Computed values

formula; symmetry; theory; ε_elec from r2SCAN
Zr2MgO5; Cmcm; r2SCAN meta-GGA; 3.73
NaLaTi2O6; R3; r2SCAN meta-GGA; 5.68